Calculated properties

We ran transition-state theory with Eckart tunneling on CCSD(T)//ωB97X-D3(BJ) on the gas-phase insertion SiHCl3 + SiCl2 → SiHCl2SiCl3 (remark: the same calculation in ωB97M-V missed its lab check on rates; may be far slower at low pressure) and found that its log10(k∞/cm³ molecule⁻¹ s⁻¹) at 100 °C is -23.2, its log10(k∞/cm³ molecule⁻¹ s⁻¹) at 200 °C is -21.5, its log10(k∞/cm³ molecule⁻¹ s⁻¹) at 300 °C is -20.3 and its log10(k∞/cm³ molecule⁻¹ s⁻¹) at 400 °C is -19.5.
We ran rev-vdW-DF2 on surface-bound CH2CHCH2 on the (0001) facet of ruthenium (slab area 1.02 × 10⁻¹⁴ cm² per cell) and found that its adlayer formation energy per adsorbate at 1.0/nm², with gaseous CH4 and H2 as reference states is 1.60 eV, its adlayer formation energy per adsorbate at 2.0/nm², with gaseous CH4 and H2 as reference states is 1.68 eV, its adlayer formation energy per adsorbate at 2.9/nm², with gaseous CH4 and H2 as reference states is 1.74 eV, its adlayer formation energy per adsorbate at 3.9/nm², with gaseous CH4 and H2 as reference states is 1.78 eV, its adlayer formation energy per adsorbate at 4.9/nm², with gaseous CH4 and H2 as reference states is 2.20 eV and its adlayer formation energy per adsorbate at 5.9/nm², with gaseous CH4 and H2 as reference states is 2.58 eV.
We ran r2SCAN meta-GGA on an O atom (bonded to 1 In, 1 Ga and 1 Zn; 3.06 Å from the defect) at an O vacancy (charge +2; the missing O was bonded to 3 In; nearest metals In at 2.2 Å, In at 2.3 Å, In at 2.4 Å, Zn at 2.8 Å and Ga at 3.4 Å) in non-crystalline InGaZnO4 formed by cooling at 3 kelvin per picosecond (remark: such values missed their lab check; a learned potential made the glass; includes a lasting rearrangement of the glass) and found that its NQCC C_Q for ¹⁷O is 3.94 MHz and its quadrupolar asymmetry parameter ηQ is 0.77.
We ran B2GP-PLYP-D3(BJ)//ωB97X-D3(BJ) on dissociative electron attachment to gas-phase ZnClI yielding ZnI⁻ + Cl (remark: not checked against measurements) and found that its thermodynamic threshold energy at 0 K is 1.97 eV.
When the Hf_Al defect in AlAs (+1 charge state, 1 × 10²⁰ defects per cm³, excluding phonon scattering by free carriers) is calculated with HSE06 (partly with r2SCAN force constants) + T-matrix and Boltzmann transport (remark: the same calculation in r2SCAN missed its lab check on dopants that give free carriers; the defect's scattering is probably a little low), the lattice thermal conductivity at 300 K with defect scattering from force-constant changes only is 44.1 W m-1 K-1.
We ran r2SCAN + T-matrix and Boltzmann transport on the F_C defect in 3C-SiC in F-43m, no. 216 (1E20 defects/cm3 of charge +1, F relaxes away from the ideal site, phonon scattering by carriers not included) (remark: this method missed its lab check on dopants that give free carriers; the defect's scattering is probably a little low; its structure depends on the supercell's size) and found that its mean defect scattering rate of 2 THz phonons is 0.50 ns⁻¹, its mean defect scattering rate of 3 THz phonons is 3.8 ns⁻¹, its mean defect scattering rate of 4 THz phonons is 25 ns⁻¹, its mean defect scattering rate of 6 THz phonons is 300 ns⁻¹, its mean defect scattering rate of 8 THz phonons is 130 ns⁻¹ and its mean defect scattering rate of 12 THz phonons is 110 ns⁻¹.
When a gain peak (mostly the antisymmetric deformation of CH3 bonded to C) in the infrared difference spectrum (after less before, reacting groups only, field normal to the surface, 20 cm-1 line width) of the step O-H* + Hf(NEtMe)4 → O-Hf(NEtMe)3* + HNEtMe on Ge(100)-(2×1) with 0.5 ML OH and 0.5 ML H (one of each on every dimer, OH all on one side of the row) (computational cell 1.3 nm² in area) is calculated with r2SCAN+rVV10 (remark: the product may have lower forms), the harmonic wavenumber is 1469 cm-1.
We ran HSE06 hybrid DFT on Ta on W's site beside O on Se's site in free-standing monolayer 2H-WSe2 (remark: a lower bound, as the guest's own compounds aren't counted; not checked against measurements) and found that its E_f(X⁰) under W-rich conditions (μ_Ta from bulk bcc Ta, μ_O from gas-phase O2) is -3.36 eV and its E_f(X⁰) under Se-rich conditions (μ_Ta from bulk bcc Ta, μ_O from gas-phase O2) is -4.33 eV.
When an O atom (bonded to 1 Ga and 3 Zn; 3.57 Å from the defect) at an O vacancy holding one H (charge -1; as H on metal; the missing O was bonded to 1 In and 3 Zn; nearest metals Zn at 1.6 Å, Zn at 1.8 Å, In at 2.0 Å, Zn at 2.2 Å and Zn at 3.1 Å) in amorphous InGaZnO_x (In/Ga/Zn molar ratio 5/1/6) is calculated with HSE06 on r2SCAN geometries (remark: such values missed their lab check; a learned potential made the glass; it may ionize in a larger cell; metals trap two of the electrons, and in HSE06 such forms are almost never as stable as charge +1), the NQCC C_Q for ¹⁷O is -4.04 MHz.
When the reaction SiH4(g) → SiH3* + H* (dissociative adsorption) at neighbouring atoms of two dimers in one row (bare Ge and bare Ge) on clean Si(001)-(2×1) surface (slab model with a 2.36 nm² lateral cell) is calculated with rev-vdW-DF2//r2SCAN+rVV10 (remark: r2SCAN+rVV10 missed its lab check on barriers; a state with two lone dangling bonds may have a lower, spin-polarized form), the activation barrier from the adsorbed state is 0.59 eV, the ΔETS with reactants at infinite separation as reference is 0.26 eV, the barrier for the reverse reaction is 1.29 eV and the energetic span δE, max(Ej − Ei) with state j after state i is 0.59 eV.
When the surface dissociation step CH3OH* + * → CH3O* + H* on N/Ti-terminated TiN(100) is calculated with RPBE//rev-vdW-DF2 (remark: not checked against measurements), the surface reaction energy ΔE, each adsorbate in its own cell is -0.29 eV.
When an In atom (bonded to 5 O; 3.67 Å from the defect) at an O vacancy (charge +2; the missing O was bonded to 1 In, 1 Ga and 1 Zn; nearest metals Zn at 2.3 Å, Ga at 2.7 Å, In at 3.0 Å, In at 3.1 Å and Ga at 3.4 Å) in amorphous InGaZnO_x (In/Ga/Zn molar ratio 2/1/2) is calculated with LAK on r2SCAN geometries (remark: such values missed their lab check, which had only other elements; a learned potential made the glass), the ¹¹⁵In nuclear quadrupole coupling constant (C_Q) is 274 MHz.